Computed values

rev-vdW-DF2 gives atomic Cl adsorbed on Co/Si-terminated CoSi(100) precovered with 1.3 iPr-amd per nm² (1.56 nm² cell, iPr-amd: N,N'-diisopropylacetamidinate) (remark: this method missed its lab check on clean surfaces) an E_ads (negative if bound) of -3.55 eV. optB88-vdW//rev-vdW-DF2 predicts that Co(acac)3 adsorbed on Si-terminated CoSi2(111) precovered with 2.0 N(CH3)2 per nm² (1.49 nm² cell, acac: acetylacetonate) (remark: the same calculation in rev-vdW-DF2 missed its lab check on clean surfaces) has an E_ads (negative if bound) of -1.32 eV. rev-vdW-DF2 predicts that SiClI3 adsorbed on Mo/Si-terminated tetragonal MoSi2(110) (remark: this method missed its lab check) has an E_ads (negative if bound) of -3.15 eV and a formation energy referenced to gas-phase HCl, SiH4, HI and H2 of -5.90 eV. r2SCAN+rVV10 gives MeOH adsorbed on β-Si3N4(0001) with 6.0 Cl and 6.0 NH per nm² (undissociated, 0.67 molecules/nm²) (remark: not checked against measurements) an adsorption energy E_ads (negative = exothermic) of -0.25 eV. r2SCAN+rVV10//rev-vdW-DF2 predicts that SiCl4 adsorbed on Si-terminated MnP-type RhSi(011) (axes b < a < c) precovered with 3.8 PF3 per nm² (1.58 nm² cell) (remark: the same calculation in rev-vdW-DF2 missed its lab check on clean surfaces) has an E_ads (negative if bound) of -0.50 eV and a change in adsorption energy relative to the clean surface (positive = weaker binding) of 0.01 eV. r2SCAN+rVV10//rev-vdW-DF2 predicts that SiHCl3 adsorbed on Si-terminated Mo3Si(110) precovered with 8.9 Cl per nm² (cell cross-section 1.35 nm^2) (remark: the same calculation in rev-vdW-DF2 missed its lab check on clean surfaces) has an E_ads (negative if bound) of -0.41 eV. rev-vdW-DF2 predicts that Al(CH2CHCH2)(C2H5)2 adsorbate on Ni2Al3(10-11), Al-terminated (remark: this method missed its lab check) has an E_ads (negative if bound) of -2.33 eV and a formation energy, ΔE_form, using solid Al, CH4 gas and H2 gas as references of 3.83 eV. rev-vdW-DF2 gives HF adsorbed on Si-terminated NbSi2(10-12) precovered with 16.3 F per nm² (cell cross-section 1.53 nm^2) (remark: this method missed its lab check on clean surfaces; the surface itself rearranges; the layer has a lower arrangement that the search missed; may include a further rebuilding of the surface) an E_ads (negative if bound) of -0.25 eV and a change in adsorption energy relative to the clean surface (positive = weaker binding) of -0.04 eV.